DFT results

ωB97X-D3(BJ) predicts that gaseous RhCp(vtms)(CO)⁻ (doublet, anion of: carbonyl(cyclopentadienyl)(vinyltrimethylsilane)rhodium) has a Hirshfeld partial charge on rhodium of 0.28 e, a q_Hirshfeld(Cp) of -0.52 e, a Hirshfeld charge on the vinyltrimethylsilane ligand of -0.43 e, a sum of Hirshfeld atomic charges over the CO ligand of -0.33 e, a Rh Hirshfeld spin population of 0.50 and a total Hirshfeld spin population of the C5H5 fragment of 0.15.